Simulation summary

According to DFT-r2SCAN, the FeSi-type PdGa (100) surface (PdGa termination above PdGa) has a perpendicular relaxation of the outermost gallium atoms away from the slab's central plane of -0.15 Å and a perpendicular relaxation of the outermost palladium atoms away from the slab's central plane of -0.22 Å.
At the DFT-r2SCAN level, the (100) surface of Sc4SiS2 (Cmcm) (ending in Sc4SiS2 over Sc4SiS2) shows a perpendicular relaxation of the outermost scandium atoms away from the slab's central plane of -0.21 Å, a perpendicular relaxation of the outermost silicon atoms away from the slab's central plane of -0.03 Å and a perpendicular relaxation of the outermost sulfur atoms away from the slab's central plane of 0.06 Å.
At the DFT-r2SCAN level, the (110) face of calcium tin oxide CaSn2O5 (P-1) (O termination above 2 O) shows a perpendicular relaxation of the outermost oxygen atoms away from the slab's central plane of 0.04 Å.
According to DFT-r2SCAN, the (10-1) surface of AgSCN (C2/c) (ending in half a plane of Ag2N2 over C) has a perpendicular relaxation of the outermost silver atoms away from the slab's central plane of -0.42 Å and a perpendicular relaxation of the outermost nitrogen atoms away from the slab's central plane of -0.01 Å.
At the DFT-r2SCAN level, the (001) surface of RuP (Pnma) (ending in P over Ru) shows a perpendicular relaxation of the outermost phosphorus atoms away from the slab's central plane of -0.06 Å.
At the DFT-r2SCAN level, the (01-12) face of lithium lanthanum arsenide Li3LaAs2 (P-3m1) (As termination above Li) shows a perpendicular relaxation of the outermost arsenic atoms away from the slab's central plane of -0.15 Å.
At the DFT-r2SCAN level, the CaScS2F (100) surface (P4/nmm) (CaScS2F termination above CaScS2F) shows a perpendicular relaxation of the outermost calcium atoms away from the slab's central plane of 0.06 Å, a perpendicular relaxation of the outermost scandium atoms away from the slab's central plane of -0.37 Å and a perpendicular relaxation of the outermost fluorine atoms away from the slab's central plane of 1.02 Å.
At the DFT-r2SCAN level, the CaGeSiO5 (100) surface (C2/c) (O termination above O and CaGeSiO) shows a perpendicular relaxation of the outermost oxygen atoms away from the slab's central plane of -0.14 Å.
According to DFT-r2SCAN, the (001) face of KGdMo2O8 (potassium gadolinium molybdate) (P-1) (K termination above O) has a perpendicular relaxation of the outermost potassium atoms away from the slab's central plane of -0.18 Å.
At the DFT-r2SCAN level, the intermetallic BaPtAuAl5 (100) surface (Imm2) (BaPtAuAl5 termination above BaPtAuAl5) shows a perpendicular relaxation of the outermost barium atoms away from the slab's central plane of 0.23 Å, a perpendicular relaxation of the outermost platinum atoms away from the slab's central plane of -0.15 Å and a perpendicular relaxation of the outermost gold atoms away from the slab's central plane of -0.07 Å.
At the DFT-r2SCAN level, the (111) surface of Gd2Ti2O7 (C2/m) (ending in O over GdO) shows a perpendicular relaxation of the outermost oxygen atoms away from the slab's central plane of -0.11 Å.
According to DFT-r2SCAN, the CsCl-type YbRh (110) surface (YbRh termination above YbRh) has a perpendicular relaxation of the outermost ytterbium atoms away from the slab's central plane of 0.09 Å and a perpendicular relaxation of the outermost rhodium atoms away from the slab's central plane of -0.21 Å.